Cl in Cmce (at 6 GPa) was studied in r2SCAN+D3(BJ), where its lowest optical phonon at the zone centre (negative if imaginary) equals 74.33 cm⁻¹. zirconium silicate in Cmmm was studied in QSGW, where its computed smallest direct gap equals 4.443 eV. Ta4SnC2Se in P-6m2 was studied in r²SCAN, where its lattice constant a equals 3.344 Å, its lattice constant c equals 12.64 Å, its density equals 12.83 g/cm³ and its mean distance to the nearest neighbour equals 2.364 Å. Within PBEsol, SnNiPd₂ in P4/mmm is found to have a lattice constant a of 3.892 Å, a lattice constant c of 3.878 Å, a density of 11.03 g/cm³ and a mean distance to the nearest neighbour of 2.747 Å. In₂Pd₄LaMg in R3̄m was studied in r²SCAN, where its density of states within about 0.2 eV of the Fermi level equals 0.437 states/eV per atom. GeSi₈C in R3m was studied in PBEsol, where its density of states within about 0.2 eV of the Fermi level equals 0.091 states/eV per atom. Within SevenNet-0 (machine-learned potential), Fe5Pt4Pd in Pmmm is found to have a volume of 14.0 Å³/atom. Within AM05, Ca₄H₆BrCl in C2/m is found to have a computed smallest direct gap of 1.804 eV. Within PBEsol, Ni₂CuAu₉ in Cmmm (remark: without LO-TO splitting) is found to have a highest zone-center phonon of 215 cm-1. Within rMS-RPBEl, HfZrPd12In2 in I4/mmm is found to have a density of states within about 0.4 eV of the Fermi level of 0.466 states/eV per atom. MgCdPd4Ga2 in P4/mmm was studied in PBEsol, where its lowest optical phonon at the zone centre (negative if imaginary) equals 76.04 cm⁻¹. Sn₄MgSe₅ in I4/m was studied in LAK (remark: doubtful), where its electron effective mass equals 0.33 m_e.